Q: What does ωB97M-V/SMD//B3LYP-D4 give for the second intermediate in the aqueous cleavage of the Hf-N bond of HfF3-NHHf(OH)3 (a cluster model of the oxidised surface of a nitride of Hf) by HF2⁻ (3 further explicit waters, etchant at 1 mol/L, a path on which the metal first binds the new group; at this point: with the bond whole and a new group other than water on the metal)?
A: The Hf-N Wiberg bond order (bond to the leaving group) is 0.45, the intrinsic atomic orbital charge on the central Hf is 1.86 e and the intrinsic atomic orbital charge on the leaving N is -1.01 e.

Task: estimate the ωB97M-V/SMD//B3LYP-D4 result for the first transition state in the aqueous cleavage of the Hf-N bond of HfF3-NHHf(OH)3 (a cluster model of the oxidised surface of a nitride of Hf) by HF (3 further explicit waters, etchant at 1 mol/L, a path on which the metal first binds the new group; at this point: Hf-F forms).
Answer: Hf-N Wiberg bond order (bond to the leaving group) 0.45, intrinsic atomic orbital charge on the central Hf 1.88 e, intrinsic atomic orbital charge on the leaving N -0.98 e and Hf-F Wiberg bond order (forming bond) 0.07